Simulation summary

Task: estimate the RPBE on r2SCAN geometries result for Zn dissolved in hexagonal TaN (P-6m2) (chemical potentials bounded by the elemental phases or spontaneous vacancy formation, competing compounds not considered) (remark: the same calculation in r2SCAN missed its lab check; may not be converged with the cell's size; this route is in doubt).
Answer: equilibrium Ea for N-vacancy-assisted diffusion from the ground-state site, Ta-rich 7.55 eV and equilibrium activation energy for diffusion by the N vacancy mechanism, relative to its most stable site (N-rich limit) 13.22 eV